Calculated properties

According to r²SCAN, AuSbSe (#6) has a shortest Au–Se distance of 2.59 angstrom and a shortest Au–Sb distance of 2.65 angstrom.
At the r2SCAN+U level, Ba2YPuO6 (#87) shows a shortest Pu–O distance of 2.14 angstrom, a shortest Y–O distance of 2.24 angstrom and a shortest Ba–O distance of 2.79 angstrom.
According to r2SCAN+rVV10, C16H8N4 (#14) has a shortest C–H distance of 1.08 angstrom and a shortest C–N distance of 1.29 angstrom.
At the r²SCAN level, CaHfRh2 (#123) shows a shortest Hf–Rh distance of 2.75 angstrom and a shortest Ca–Rh distance of 3.05 angstrom.